Calculated properties

polar orthorhombic (Pca2_1) ZrO₂, Gd on 12.5% of cation sites, Si on 6.25% of cation sites, compensating O vacancies on 3.12% of O sites (at zero stress, single quasirandom Zr₂₆Gd₄Si₂O₆₂ supercell without domain walls, tensor axes: 1 long axis, 3 along P (P = 0 in fluorite)) was studied in PBEsol (remark: not checked against measurements; the polar phase is strongly distorted), where its piezoelectric coefficient d31 equals 10.0 pm/V, its piezoelectric coefficient d32 equals -3.6 pm/V, its piezoelectric coefficient d15 equals 3.1 pm/V and its piezoelectric coefficient d24 equals 19.5 pm/V.
Within r²SCAN+rVV10, Pca2₁ ZrO₂ with Ba on 6.25% and W on 6.25% of the cation sites (at zero stress, single quasirandom Zr₂₈Ba₂W₂O₆₄ supercell without domain walls, tensor axes: 1 long axis, 3 along P (P = 0 in fluorite)) (remark: not checked against measurements; uncertain, as one strain is very soft) is found to have a piezoelectric coefficient d31 of -12.4 pm/V, a piezoelectric coefficient d32 of 3.3 pm/V, a piezoelectric coefficient d15 of -6.6 pm/V and a piezoelectric coefficient d24 of 25.3 pm/V.
Within r²SCAN+rVV10, polar orthorhombic (Pca21) Hf0.5Zr0.5O2 with Tb on 12.5% of the cation sites and compensating vacancies on 3.12% of the O sites (stress-free, one quasi-random Hf14Zr14Tb4O62 cell, single domain, axis 1 the long one and 3 along the polarization as counted from fluorite) (remark: not checked against measurements) is found to have a piezoelectric coefficient d31 of 2.3 pm/V, a piezoelectric coefficient d32 of -3.5 pm/V, a piezoelectric coefficient d15 of 3.9 pm/V and a piezoelectric coefficient d24 of 10.1 pm/V.
Within r2SCAN, polar orthorhombic (Pca2_1) ZrO₂, La on 6.25% of cation sites, Gd on 6.25% of cation sites, compensating O vacancies on 3.12% of O sites (at zero stress, single quasirandom Zr₂₈La₂Gd₂O₆₂ supercell without domain walls, tensor axes: 1 long axis, 3 along P (P = 0 in fluorite)) (remark: not checked against measurements; the polar phase is strongly distorted; uncertain, as one strain is very soft) is found to have a piezoelectric coefficient d31 of 4.0 pm/V, a piezoelectric coefficient d32 of -3.8 pm/V, a piezoelectric coefficient d15 of 3.0 pm/V and a piezoelectric coefficient d24 of 17.9 pm/V.
polar orthorhombic (Pca21) HfO2 with Gd on 12.5% of the cation sites, Si on 6.25% of the cation sites and compensating vacancies on 3.12% of the O sites (stress-free, one quasi-random Hf26Gd4Si2O62 cell, single domain, axis 1 the long one and 3 along the polarization as counted from fluorite) was studied in r²SCAN+rVV10 (remark: not checked against measurements; the polar phase is strongly distorted), where its piezoelectric coefficient d31 equals -35.6 pm/V, its piezoelectric coefficient d32 equals -7.7 pm/V, its piezoelectric coefficient d15 equals -1.3 pm/V and its piezoelectric coefficient d24 equals 5.8 pm/V.
wurtzite GaN with Ca on 33.3% of the cation sites and Ta on 16.7% of the cation sites (stress-free, one quasi-random Ga24Ca16Ta8N48 cell, single domain) was studied in PBEsol (remark: the same calculation in r2SCAN+rVV10 missed its lab check; uncertain, as one strain is very soft), where its piezoelectric coefficient d31 equals -8.1 pm/V and its piezoelectric coefficient d15 equals -6.7 pm/V.
Within r2SCAN, Pca2₁ ZrO₂ with 18.8% Ti on the cation sites (at zero stress, single quasirandom Zr₂₆Ti₆O₆₄ supercell without domain walls, tensor axes: 1 long axis, 3 along P (P = 0 in fluorite)) (remark: not checked against measurements; uncertain, as one strain is very soft) is found to have a piezoelectric coefficient d31 of -22.9 pm/V, a piezoelectric coefficient d32 of -3.4 pm/V, a piezoelectric coefficient d15 of -19.8 pm/V and a piezoelectric coefficient d24 of 7.0 pm/V.
Within r²SCAN+rVV10, polar orthorhombic (Pca21) ZrO₂ with Mg on 9.38% of the cation sites and compensating vacancies on 4.69% of the O sites (at zero stress, single quasirandom Zr₂₉Mg₃O₆₁ supercell without domain walls, tensor axes: 1 long axis, 3 along P (P = 0 in fluorite)) (remark: not checked against measurements; a more distorted form of the stress-free polar phase is lower) is found to have a piezoelectric coefficient d31 of 3.2 pm/V, a piezoelectric coefficient d32 of -3.4 pm/V, a piezoelectric coefficient d15 of 3.3 pm/V and a piezoelectric coefficient d24 of 16.3 pm/V.
polar orthorhombic (Pca21) ZrO₂ with Tm on 18.8% of the cation sites and compensating vacancies on 4.69% of the O sites (at zero stress, single quasirandom Zr₂₆Tm₆O₆₁ supercell without domain walls, tensor axes: 1 long axis, 3 along P (P = 0 in fluorite)) was studied in r2SCAN (remark: not checked against measurements; the polar phase is strongly distorted), where its piezoelectric coefficient d31 equals 2.3 pm/V, its piezoelectric coefficient d32 equals -3.2 pm/V, its piezoelectric coefficient d15 equals 2.8 pm/V and its piezoelectric coefficient d24 equals 8.8 pm/V.
Within r²SCAN+rVV10, polar orthorhombic (Pca21) HfO2 with Y on 12.5% of the cation sites and compensating vacancies on 3.12% of the O sites, with the dopants clustered on neighbouring sites (stress-free, Hf28Y4O62 cell, single domain, axis 1 the long one and 3 along the polarization as counted from fluorite) (remark: not checked against measurements) is found to have a piezoelectric coefficient d31 of 2.6 pm/V, a piezoelectric coefficient d32 of -4.0 pm/V, a piezoelectric coefficient d15 of 4.3 pm/V and a piezoelectric coefficient d24 of 10.7 pm/V.
Within HSE06, wurtzite Al0.75Sc0.25N with Be on 12.5% of the cation sites and compensating vacancies on 4.17% of the N sites (stress-free, one quasi-random Al30Sc12Be6N46 cell, single domain) (remark: the same calculation in r2SCAN+rVV10 missed its lab check) is found to have a piezoelectric coefficient d31 of -4.0 pm/V and a piezoelectric coefficient d15 of -2.0 pm/V.
Within PBEsol, Pca2₁ HfO₂ with Ga on 12.5% and Ta on 12.5% of the cation sites (at zero stress, single quasirandom Hf₂₄Ga₄Ta₄O₆₄ supercell without domain walls, tensor axes: 1 long axis, 3 along P (P = 0 in fluorite)) (remark: not checked against measurements; uncertain, as one strain is very soft) is found to have a piezoelectric coefficient d31 of -10.6 pm/V, a piezoelectric coefficient d32 of -1.8 pm/V, a piezoelectric coefficient d15 of -8.0 pm/V and a piezoelectric coefficient d24 of 10.6 pm/V.
Within r²SCAN+rVV10, Pca2₁ ZrO₂ with Sr on 6.25% and Mo on 6.25% of the cation sites (at zero stress, single quasirandom Zr₂₈Sr₂Mo₂O₆₄ supercell without domain walls, tensor axes: 1 long axis, 3 along P (P = 0 in fluorite)) (remark: not checked against measurements; uncertain, as one strain is very soft) is found to have a piezoelectric coefficient d31 of -9.1 pm/V, a piezoelectric coefficient d32 of -3.7 pm/V, a piezoelectric coefficient d15 of -4.8 pm/V and a piezoelectric coefficient d24 of 12.1 pm/V.
Within r2SCAN, polar orthorhombic (Pca2_1) ZrO₂, La on 6.25% of cation sites, Y on 6.25% of cation sites, compensating O vacancies on 3.12% of O sites (at zero stress, single quasirandom Zr₂₈La₂Y₂O₆₂ supercell without domain walls, tensor axes: 1 long axis, 3 along P (P = 0 in fluorite)) (remark: not checked against measurements; the polar phase is strongly distorted) is found to have a piezoelectric coefficient d31 of 4.4 pm/V, a piezoelectric coefficient d32 of -4.4 pm/V, a piezoelectric coefficient d15 of 1.4 pm/V and a piezoelectric coefficient d24 of 18.0 pm/V.
Within PBEsol, polar orthorhombic (Pca2_1) ZrO₂, Gd on 6.25% of cation sites, Ga on 6.25% of cation sites, compensating O vacancies on 3.12% of O sites (at zero stress, single quasirandom Zr₂₈Gd₂Ga₂O₆₂ supercell without domain walls, tensor axes: 1 long axis, 3 along P (P = 0 in fluorite)) (remark: not checked against measurements; uncertain, as one strain is very soft) is found to have a piezoelectric coefficient d31 of 6.2 pm/V, a piezoelectric coefficient d32 of -7.8 pm/V, a piezoelectric coefficient d15 of 7.2 pm/V and a piezoelectric coefficient d24 of 16.8 pm/V.
wurtzite GaN with Li on 12.5% of the cation sites and Ti on 25% of the cation sites (stress-free, one quasi-random Ga30Ti12Li6N48 cell, single domain) was studied in r²SCAN+rVV10 (remark: this method missed its lab check), where its piezoelectric coefficient d31 equals -3.2 pm/V and its piezoelectric coefficient d15 equals -1.9 pm/V.
polar orthorhombic (Pca21) HfO₂ with Sc on 18.8% of the cation sites and compensating vacancies on 4.69% of the O sites (at zero stress, single quasirandom Hf₂₆Sc₆O₆₁ supercell without domain walls, tensor axes: 1 long axis, 3 along P (P = 0 in fluorite)) was studied in PBEsol (remark: not checked against measurements; the polar phase is strongly distorted; a more distorted form of the stress-free polar phase is lower), where its piezoelectric coefficient d31 equals 3.5 pm/V, its piezoelectric coefficient d32 equals -3.3 pm/V, its piezoelectric coefficient d15 equals 2.2 pm/V and its piezoelectric coefficient d24 equals 14.1 pm/V.
polar orthorhombic (Pca21) ZrO₂ with Lu on 18.8% of the cation sites and compensating vacancies on 4.69% of the O sites (at zero stress, single quasirandom Zr₂₆Lu₆O₆₁ supercell without domain walls, tensor axes: 1 long axis, 3 along P (P = 0 in fluorite)) was studied in HSE06 (remark: not checked against measurements; the polar phase is strongly distorted), where its piezoelectric coefficient d31 equals 2.5 pm/V, its piezoelectric coefficient d32 equals -3.4 pm/V, its piezoelectric coefficient d15 equals 2.5 pm/V and its piezoelectric coefficient d24 equals 8.2 pm/V.
Within PBEsol, wurtzite-structure ZnO with 8.33% cation-site occupancy by yttrium and 4.17% charge-compensating metal-site vacancies (stress-free, Zn₄₂Y₄O₄₈ SQS supercell, one configuration, monodomain) (remark: the same calculation in r2SCAN+rVV10 missed its lab check; uncertain, as one strain is very soft) is found to have a piezoelectric coefficient d31 of -7.7 pm/V and a piezoelectric coefficient d15 of -18.1 pm/V.
Within r2SCAN, Pca2₁ HfO₂ with 18.8% Ti on the cation sites (at zero stress, single quasirandom Hf₂₆Ti₆O₆₄ supercell without domain walls, tensor axes: 1 long axis, 3 along P (P = 0 in fluorite)) (remark: not checked against measurements; uncertain, as one strain is very soft) is found to have a piezoelectric coefficient d31 of -45.9 pm/V, a piezoelectric coefficient d32 of -3.7 pm/V, a piezoelectric coefficient d15 of -27.2 pm/V and a piezoelectric coefficient d24 of 6.7 pm/V.
Hf₀.₅Zr₀.₅O₂ in the polar orthorhombic Pca2_1 structure with Mo replacing 12.5% of the cations and 6.25% of the cation sites left empty for charge compensation (at zero stress, single quasirandom Zr₁₄Hf₁₂Mo₄O₆₄ supercell without domain walls, tensor axes: 1 long axis, 3 along P (P = 0 in fluorite)) was studied in PBEsol (remark: not checked against measurements; uncertain, as one strain is very soft), where its piezoelectric coefficient d31 equals -8.6 pm/V, its piezoelectric coefficient d32 equals -0.2 pm/V, its piezoelectric coefficient d15 equals -7.4 pm/V and its piezoelectric coefficient d24 equals 7.9 pm/V.
wurtzite AlN with Sc on 50% of the cation sites, with the dopants filling whole columns along c (stress-free, Al24Sc24N48 cell, single domain) was studied in r2SCAN (remark: uncertain, as one strain is very soft), where its piezoelectric coefficient d31 equals -21.0 pm/V and its piezoelectric coefficient d15 equals -1.5 pm/V.